Simulation summary

We ran r2SCAN on the P-for-Ge or P-for-Si substitution at the heterointerface of SiO2 on (001)-oriented Si0.75Ge0.25 (1.66×10¹⁴ per cm²) (remark: a nearly equal site gives another shift; energies inside the oxide are probably several eV too high; an idealized interface; this method failed its lab check) and found that its energy for Ge-site substitution in the Si0.75Ge0.25 interior with respect to the main interfacial site is 0.06 eV, its energy for Si-site substitution in the Si0.75Ge0.25 interior with respect to the main interfacial site is 0.13 eV, its ΔE (replacing Ge in Si0.75Ge0.25 atomic layer 6, with respect to the main interface site) is 0.10 eV, its energy on the Ge site in the third Si0.75Ge0.25 atomic layer relative to the main interface site is 0.22 eV, its energy at the Si site in the second atomic layer of Si0.75Ge0.25 relative to the main interface site is 0.00 eV and its energy at the Ge site in the second atomic layer of Si0.75Ge0.25 relative to the main interface site is 0.01 eV.
When Fe in place of Al or Ga at the interface of Al0.25Ga0.75N on GaN(0001) (2.85×10¹⁴ per cm²) is calculated with HSE06, the energy for Ga-site substitution in the GaN interior with respect to the main interfacial site is 0.02 eV, the energy of the Ga-site substitutional defect in the first atomic layer on the GaN side, relative to the primary interface site is 0.01 eV, the energy at the Ga site in the second atomic layer of Al0.25Ga0.75N relative to the main interface site is 0.00 eV and the energy for Ga-site substitution in the Al0.25Ga0.75N interior with respect to the main interfacial site is 0.00 eV.
We ran r2SCAN on Bi in place of Si at the interface of CoSi2(111) on Si(111), type B (1.95×10¹⁴ per cm²) (remark: the contact is strongly strained; an idealized interface; this method failed its lab check) and found that its total energy with the impurity replacing Si in the interior of Si minus that with it at the main interface site is 0.94 eV, its energy at the substitutional site in the sixth Si atomic layer relative to the main interface site is 0.86 eV, its solute energy relative to the main interface site (Si site, third atomic layer on the Si side) is 0.71 eV, its E_rel (substitutional, Si atomic layer 2, main interface site = 0) is 0.00 eV, its relative energy when substituting for Si in the first Si atomic layer (main interface site = 0) is 0.32 eV and its energy for Si-site substitution in the CoSi2 interior with respect to the main interfacial site is 2.13 eV.
When the CaF2/Si(111) heterojunction with C replacing an interfacial Si atom (1.95×10¹⁴ per cm²) is calculated with HSE06 (remark: an idealized interface; this method failed its lab check), the total energy with the impurity replacing Si in the interior of Si minus that with it at the main interface site is 0.02 eV and the solute energy relative to the main interface site (Si site, third atomic layer on the Si side) is 0.00 eV.
When Se in place of Si at the interface of TiSi(001) on Si(111) (1.95×10¹⁴ per cm²) is calculated with r2SCAN (remark: the contact is strongly strained; a lone dopant may differ; an idealized interface; this method failed its lab check), the total energy with the impurity replacing Si in the interior of Si minus that with it at the main interface site is 1.91 eV, the solute energy relative to the main interface site (Si site, third atomic layer on the Si side) is 1.46 eV, the relative energy when substituting for Si in the first Si atomic layer (main interface site = 0) is 0.47 eV, the energy of the Si-site substitutional defect in the first atomic layer on the TiSi side, relative to the primary interface site is 0.00 eV, the energy at the Si site in the second atomic layer of TiSi relative to the main interface site is 0.89 eV and the energy for Si-site substitution in the TiSi interior with respect to the main interfacial site is 1.16 eV.
We ran HSE06 on an interstitial Cu atom at the GaP-on-Si(001) interface (1.69×10¹⁴ per cm²) and found that its E(interstitial in Si interior) − E(main interface site) is -0.01 eV, its relative energy of the interface interstitial (main interface site as zero) is 0.00 eV, its relative energy when substituting for Si in the first Si atomic layer (main interface site = 0) is 0.35 eV and its ΔE (interstitial in GaP interior minus main interface site) is 0.68 eV.
We ran HSE06 on interstitial hydrogen segregated at the NiSi0.5Ge0.5(010)/Si0.5Ge0.5(001) interface (1.62×10¹⁴ per cm²) (remark: another sort of site lies lower; a nearly equal site gives another shift; an idealized interface; the same calculation in r2SCAN failed its lab check) and found that its ΔE (interstitial in Si0.5Ge0.5 interior minus main interface site) is 1.27 eV, its energy of the Si-site substitutional defect in the first atomic layer on the NiSi0.5Ge0.5 side, relative to the primary interface site is -0.27 eV, its relative energy of the interface interstitial (main interface site as zero) is 0.00 eV and its ΔE (interstitial in NiSi0.5Ge0.5 interior minus main interface site) is 0.41 eV.
We ran r2SCAN on bismuth replacing germanium at the interface between NiGe(101) and Ge(111) (1.79×10¹⁴ per cm²) (remark: an idealized interface; this method failed its lab check) and found that its total energy with the impurity replacing Ge in the interior of Ge minus that with it at the main interface site is 1.32 eV, its energy at the substitutional site in the sixth Ge atomic layer relative to the main interface site is 1.20 eV, its solute energy relative to the main interface site (Ge site, third atomic layer on the Ge side) is 0.93 eV, its relative energy when substituting for Ge in the first Ge atomic layer (main interface site = 0) is 0.56 eV, its energy of the Ge-site substitutional defect in the first atomic layer on the NiGe side, relative to the primary interface site is 0.00 eV and its energy for Ge-site substitution in the NiGe interior with respect to the main interfacial site is 1.00 eV.